Computed values

[LAK on r2SCAN geometries] 3C-SiC:Tl (F-43m, [Tl] = 3.0×10²¹ cm⁻³, 6.25% of C sites), periodic charge-neutral doping, pristine r2SCAN lattice constants, SOC not included (remark: not checked against measurements; its carriers are neither clearly free nor bound; the valence band edge is ill-defined): computed centroid of the minority-spin Tl p-derived in-gap level, measured from the valence band maximum = 1.79 eV, computed bottom of the Tl p in-gap level in the minority-spin channel, referenced to the valence band maximum = 1.25 eV, computed upper band edge of the in-gap Tl p level (minority spin) above the VB edge = 2.28 eV, filling fraction of the minority-spin Tl p state in the bandgap = 64 %, Tl projection of the minority-spin Tl p-like in-gap band = 30 %